First-principles data

Cu4HfY2Ge4 (Imm2); r2SCAN meta-GGA; mass per unit volume 8.13 g cm⁻³; decomposition energy (negative if stable) 24 meV/atom; E_coh 4.75 eV per atom; N(EF) 0.18 per eV per atom